DFT results

Task: estimate the transition-state theory on optB88-vdW//r2SCAN+rVV10 (no better than guessing on published processes) result for the initial uptake of dicarbonyl(cyclopentadienyl)(ethyl)ruthenium with no inhibitor on TiN(111) with a full O layer on the sites of the next N layer and one third of the O terminated by H, versus amorphous SiO2 (4.1 OH/nm²) (10 Pa precursor partial pressure) (remark: r2SCAN+rVV10 missed its lab check on sticking probabilities; first steps on ideal surfaces, not a film's selectivity; one patch of a glass that a learned potential made; the slab has a lower form; this approach missed its lab check on selectivity; uptake on SiO2 is rough; uptake on oxidised TiN is rough).
Answer: log10 of the uptake rate on oxidised TiN over that on SiO2 (150 °C) -9.9, log10 of the uptake rate on oxidised TiN over that on SiO2 (250 °C) -8.3 and log10 of the uptake rate on oxidised TiN over that on SiO2 (350 °C) -7.2